Simulation summary

With r2SCAN+rVV10 and r2SCAN, we obtain for silver indium ditelluride (Pna21, no. 33) an electron Frohlich coupling of 0.150, an electron polaron binding of 3.0 meV, an electron polaron mass of 0.072 m_e, a hole Frohlich coupling of 0.363, a hole polaron binding of 7.3 meV and a mean longitudinal polar phonon of 20 meV. With DFT-r2SCAN, we obtain for Ba1 O5 Pt1 Sm2 (P4/mbm, no. 127) an electron Frohlich coupling of 2.26, an electron polaron binding of 108 meV, an electron polaron mass of 1.1 m_e, a hole Frohlich coupling of 4.37, a hole polaron binding of 217 meV and a mean longitudinal polar phonon of 47 meV.